Q: What does DFT-LDA give for a (10-10)-oriented Ti3Co2Au3 surface (P-62m) (5.9 Å film) (remark: doubtful: it includes the strain energy of another functional's geometry)?
A: The surface formation energy is 2.7 J/m^2.

Task: estimate the DFT (PBEsol) result for the (110) surface of Ti6C3O2 (C2/m) (4.3 Å film).
Answer: surface formation energy 2.9 J/m^2

Task: estimate the HSE06 hybrid DFT result for the (11-20) surface of CsKCd2P2 (P-3m1) (6.6 Å film).
Answer: surface formation energy 0.5 J/m^2

Task: estimate the rev-vdW-DF2 result for a (010)-oriented ordered Sn0.2Ge0.8Te surface (Cm) (6.3 Å film) (remark: doubtful: it includes the strain energy of another functional's geometry).
Answer: surface formation energy 0.5 J/m^2